Calculated properties

Calculations on N at the Σ5 (210)[001] symmetric tilt grain boundary in fcc Cu (one solute atom per 0.86 nm²) with RPBE (remark: the same calculation in r2SCAN missed its lab check) yield a segregation energy at the most stable site, relative to an interstitial site in bulk Cu (negative = favorable segregation) of -0.61 eV. With r2SCAN, we obtain for H at the coincidence interface of Cu(111) with Ta-terminated trigonal Ta2N(0001) (one solute atom per 0.72 nm², matched at 13:9 surface cells, rotated by 13.9°, Ta2N strained by -1.2% and -1.2%) (remark: not checked against measurements; an idealized interface, with no sites tried inside the Ta2N) a segregation energy at the most stable site, relative to an interstitial site in bulk Cu (negative = favorable segregation) of -0.50 eV. Calculations on oxygen at the coincidence-lattice interface between Cu(111) and the C-terminated (1̄1̄1̄) face of cubic 3C-SiC (Γ = 1/0.72 atoms/nm², 13:9 interface supercell, twisted by 13.9°, SiC lattice strained -1.4% and -1.4%) with r2SCAN (remark: not checked against measurements; an idealized interface, with no sites tried inside the SiC) yield a segregation energy at the most stable site, relative to an interstitial site in bulk Cu (negative = favorable segregation) of -1.03 eV. With r2SCAN, we obtain for O segregant at the Al-terminated Cu(111)/α-Al₂O₃(0001) coincidence interface (solute occupying the most open Cu site, one per 0.72 nm², surface cells matched 13:4, rotated by 13.9°, Al₂O₃ strained -4.2% and -4.2%) (remark: not checked against measurements; an idealized interface, with no sites tried inside the Al2O3; the cell's two interfaces act on each other across the thin layer) an energy of the segregated solute minus that of the solute on an interstitial site in bulk Cu of -0.14 eV. With PBEsol, we obtain for N at the coincidence interface of Cu(111) with N-terminated WC-type TaN(0001) (Γ = 1/0.66 atoms/nm², 4:3 interface supercell, twisted by 30°, TaN lattice strained -0.6% and -0.6%) (remark: not checked against measurements; an idealized interface, with no sites tried inside the TaN) a segregation energy at the most stable site, relative to an interstitial site in bulk Cu (negative = favorable segregation) of -0.03 eV. With RPBE+D4, we obtain for nitrogen at the coincidence interface joining Cu(111) to a graphene bilayer (solute density one per 0.66 nm², 12:13 coincidence cell, 16.1° rotation, graphene strained by -1.5% and -1.5%) (remark: not checked against measurements; an idealized interface, with no sites tried inside the graphene) a segregation energy at the most stable site, relative to an interstitial site in bulk Cu (negative = favorable segregation) of -0.62 eV. With r2SCAN, we obtain for O at the Cu(111)/N-terminated wurtzite AlN(0001̄) coincidence interface (Cu-site substitutional solute 1.8 Å off the interface plane, 1 solute per 0.72 nm², 13:9 surface-cell ratio, 13.9° in-plane rotation, AlN under -2.2% and -2.2% strain) (remark: not checked against measurements; an idealized interface, with no sites tried inside the AlN; a lower, rearranged form isn't counted) an energy of the segregated solute minus that of the solute on an interstitial site in bulk Cu of -0.73 eV. Calculations on N at the Cu(111)/TiN(111) coincidence interface with Ti-terminated TiN (Γ = 1/0.66 atoms/nm², 4:3 interface supercell, twisted by 30°, TiN lattice strained -2.4% and -2.4%) with RPBE (remark: not checked against measurements; an idealized interface, with no sites tried inside the TiN) yield a segregation energy at the most stable site, relative to an interstitial site in bulk Cu (negative = favorable segregation) of -2.90 eV. With RPBE, we obtain for the Cu(111)/bcc Ta(110) CSL heterointerface containing B (areal solute density 1/0.78 nm⁻², commensurate 14:10 surface cells, θ = 10.2°, ε(Ta) = 3.1%, -2.7%) (remark: not checked against measurements; an idealized interface, with no sites tried inside the Ta) a segregation energy at the most stable site, relative to an interstitial site in bulk Cu (negative = favorable segregation) of -1.84 eV. Calculations on C at the Cu(111)/Ti(0001) coincidence interface (substituting for Cu on the interface plane, one solute atom per 0.66 nm², matched at 4:3 surface cells, rotated by 30°, Ti strained by -0.6% and -0.6%) with r2SCAN (remark: not checked against measurements; an idealized interface, with no sites tried inside the Ti; a lower, rearranged form isn't counted; the solute relaxes over 1 Å off that site) yield an energy of the segregated solute minus that of the solute on an interstitial site in bulk Cu of -0.83 eV. Calculations on B at the Cu(111)/Ru(0001) coincidence interface (substitutional Cu site, distance to interface 0.3 Å, area per solute atom 0.72 nm², surface unit cell ratio 13:12, rotation angle 16.1°, Ru strain -2.7% and -2.7%) with r2SCAN (remark: not checked against measurements; an idealized interface, with no sites tried inside the Ru) yield an energy of the segregated solute minus that of the solute on an interstitial site in bulk Cu of -1.22 eV. With r2SCAN, we obtain for H segregant at the O-terminated Cu(111)/SiO₂(0001) coincidence interface (SiO₂ as α-quartz) (solute occupying the most open Cu site, one per 0.66 nm², surface cells matched 4:1, rotated by 0°, SiO₂ strained 2.8% and 2.8%) (remark: not checked against measurements; an idealized interface, with no sites tried inside the SiO2; the solute relaxes over 1 Å off that site) an energy of the segregated solute minus that of the solute on an interstitial site in bulk Cu of -1.19 eV. Calculations on B at the coincidence interface of Cu(111) with β-Si3N4(0001) (one solute atom per 0.50 nm², matched at 9:1 surface cells, rotated by 0°, Si3N4 strained by -0.3% and -0.3%) with r2SCAN (remark: not checked against measurements; an idealized interface, with no sites tried inside the Si3N4) yield a segregation energy at the most stable site, relative to an interstitial site in bulk Cu (negative = favorable segregation) of -1.01 eV.